Calculated properties

At the r2SCAN with semicore states level, the 102 O atoms in amorphous oxide of Ga and Zn in the atomic ratio 5:1 (quenched, defect-free, sample ID 3) (remark: such values missed their lab check; a learned potential made the glass) shows a site-averaged absolute value of C_Q for ¹⁷O (all O sites) of 4.90 MHz, a mean abs(C_Q) of ¹⁷O (3 sites, O–metal CN = 2) of 5.10 MHz, a mean abs(C_Q) of ¹⁷O (84 sites, O–metal CN = 3) of 5.21 MHz and a mean abs(C_Q) of ¹⁷O (15 sites, O–metal CN = 4) of 3.12 MHz.
According to r2SCAN with semicore states, the 96 O atoms in amorphous multicomponent oxide with In, Ga and Zn cations in a mole ratio of 5:1:3 (quenched, defect-free, sample ID 5) (remark: such values missed their lab check; a learned potential made the glass) has a site-averaged absolute value of C_Q for ¹⁷O (all O sites) of 2.98 MHz, a mean abs(C_Q) of ¹⁷O (29 sites, O–metal CN = 3) of 4.41 MHz and a mean abs(C_Q) of ¹⁷O (66 sites, O–metal CN = 4) of 2.38 MHz.
At the LAK on r2SCAN geometries level, the 108 O atoms in amorphous Ga2O3 (defect-free, quenched sample 8) (remark: such values missed their lab check; a learned potential made the glass) shows a site-averaged absolute value of C_Q for ¹⁷O (all O sites) of 4.82 MHz, a mean abs(C_Q) of ¹⁷O (102 sites, O–metal CN = 3) of 4.91 MHz and a mean abs(C_Q) of ¹⁷O (5 sites, O–metal CN = 4) of 2.82 MHz.